compound  space group  case  theory  remark  result  experimental value
ZrMoO4  Cmmm  -  r2SCAN meta-GGA  -  density of states within about 0.4 eV of the Fermi level 0.273 states/eV per atom; spin polarisation near the Fermi level 99.95 %; largest spin moment on one atom 1.325 μB  -
ScZrFeGe2  C2/m, no. 12  -  DFT (PBEsol)  -  density of states within about 0.4 eV of the Fermi level 0.736 states/eV per atom  -
Hf2ZrC3  P-3m1  neutral Zr vacancy, 36-atom cell  mBEEF  -  density of states within about 0.4 eV of the Fermi level 0.282 states/eV per atom  -
Nb2W3Si3C8  P3m1, no. 156  In-on-Nb substitution (site 1 of 2), 25% In  HSEsol  -  density of states within about 0.4 eV of the Fermi level 0.304 states/eV per atom  -
CaNi5Al7  C2, no. 5  Si-on-Al substitution (next to 6 Al and 4 Ni), 1 in 14  optPBE-vdW  -  density of states within about 0.4 eV of the Fermi level 0.460 states/eV per atom  -
Mn  Fm-3m  Fe substituting for Mn, 1 in 27  HSE03  -  density of states within about 0.4 eV of the Fermi level 0.816 states/eV per atom  -
TiZn2Al5  P-1  -  DFT (PBEsol)  -  density of states within about 0.4 eV of the Fermi level 0.361 states/eV per atom  -
ordered Ni7Ga0.5Al0.5  P4/mmm, no. 123  neutral Ni vacancy (site 5 of 5), 32-atom cell  DFT (PBEsol)  -  density of states within about 0.4 eV of the Fermi level 1.362 states/eV per atom; spin polarisation near the Fermi level -38.85 %; net spin moment of the cell 10.47 μB; largest spin moment on one atom 0.543 μB  -
β-Ti3Au  Pm-3n, no. 223  Ta-on-Ti substitution, 1 in 24  r2SCAN meta-GGA  -  density of states within about 0.4 eV of the Fermi level 0.949 states/eV per atom  -
ZrIr2In  P4/mmm  -  r²SCAN-L  -  density of states within about 0.4 eV of the Fermi level 0.386 states/eV per atom  -
In10Sn4Bi  I4/m, no. 87  -  r2SCAN meta-GGA  doubtful  density of states within about 0.4 eV of the Fermi level 0.439 states/eV per atom  -
ScRh2NiB  P4/mmm, no. 123  neutral Ni vacancy, 30-atom cell  r2SCAN meta-GGA  -  density of states within about 0.4 eV of the Fermi level 0.205 states/eV per atom  -
Sr6AuN  C2/m, no. 12  neutral N vacancy, 32-atom cell  r²SCAN+rVV10+SOC  -  density of states within about 0.4 eV of the Fermi level 0.770 states/eV per atom  -
Nb3S4  P63/m, no. 176  C-on-S substitution (4-fold site), 6.25% C  r2SCAN meta-GGA  -  density of states within about 0.4 eV of the Fermi level 0.326 states/eV per atom  -
YSc6Se7S  Pmm2  far pair  AM05  -  density of states within about 0.4 eV of the Fermi level 0.451 states/eV per atom  -
Ta3W3B4  C2, no. 5  neutral B vacancy (site 3 of 3), 30-atom cell  r²SCAN+rVV10  -  density of states within about 0.4 eV of the Fermi level 0.290 states/eV per atom  -
MgY2Pd3Al4  P-4m2, no. 115  neutral Pd vacancy (8-fold site), 40-atom cell  DFT-LDA  -  density of states within about 0.4 eV of the Fermi level 0.596 states/eV per atom  -
YIr6Ge3Si  P-6m2, no. 187  neutral Ir vacancy (12-fold site), 33-atom cell  HISS  -  density of states within about 0.4 eV of the Fermi level 0.233 states/eV per atom  -
PuZn2  Fd-3m, no. 227  W-on-Pu substitution, 1 in 8  MS-B86bl  -  density of states within about 0.4 eV of the Fermi level 1.585 states/eV per atom; spin polarisation near the Fermi level 61.92 %; net spin moment of the cell 38.51 μB; largest spin moment on one atom 5.318 μB  -
Hf3C2Sb  P63/mmc, no. 194  neutral Sb on the Hf site (3-fold site), 48-atom cell  BLYP  -  density of states within about 0.4 eV of the Fermi level 0.353 states/eV per atom  -
Al10As3P5Sb2  Pm  -  HSE06 hybrid DFT  -  density of states within about 0.4 eV of the Fermi level 0.195 states/eV per atom  -
Mn23C6  Fm-3m  -  MVS  -  density of states within about 0.4 eV of the Fermi level 1.035 states/eV per atom; spin polarisation near the Fermi level 30.33 %; largest spin moment on one atom 3.302 μB  -
CePdSb  P63/mmc, no. 194  -  SCAN+rVV10  -  density of states within about 0.4 eV of the Fermi level 0.775 states/eV per atom; spin polarisation near the Fermi level 69.17 %; largest spin moment on one atom 0.971 μB  CePdSb (phase not stated): ordered moment = 0.9 μB (for Ce, low temperature)
Pd5Sn  C2/m, no. 12  -  r2SCAN meta-GGA  -  density of states within about 0.4 eV of the Fermi level 0.735 states/eV per atom  -
Ti5Se4  I4/m, no. 87  Li-on-Ti substitution (12-fold site), 6.67% Li  r²SCAN+D3(BJ)-ATM  -  density of states within about 0.4 eV of the Fermi level 0.678 states/eV per atom  -
VNi2Si3  P-4m2  -  HSE06 hybrid DFT  -  density of states within about 0.4 eV of the Fermi level 0.429 states/eV per atom  -
TiPd9Al2  P4/mmm  -  r²SCAN+SOC  -  density of states within about 0.4 eV of the Fermi level 0.589 states/eV per atom  -
Ca2AuCuP2  P-6m2, no. 187  Mn-on-Au substitution, 1 in 4  DFT (PBEsol)  -  density of states within about 0.4 eV of the Fermi level 0.279 states/eV per atom; spin polarisation near the Fermi level -30.70 %; net spin moment of the cell 3.37 μB; largest spin moment on one atom 2.653 μB  -
La4RhAg3  Pmm2, no. 25  -  HISS  -  density of states within about 0.4 eV of the Fermi level 0.672 states/eV per atom  -
B20 NiSi  -  -  r²SCAN-L  -  density of states within about 0.4 eV of the Fermi level 0.353 states/eV per atom  -
Ti6PdSb  Pm-3, no. 200  -  r²SCAN-L  -  density of states within about 0.4 eV of the Fermi level 1.180 states/eV per atom  -
La2BiO2  I4/mmm, no. 139  C-on-O substitution, 1 in 10  DFT (PBEsol)  doubtful: this method may have relaxed the cell to another structure than the given one  density of states within about 0.4 eV of the Fermi level 0.368 states/eV per atom  -